{"compound": "ThCr2Si2-type LaNi2As2", "system": "under biaxial strain of +1.5% in the (001) plane", "method": "HSEsol", "computed energy gap [eV]": 0.0}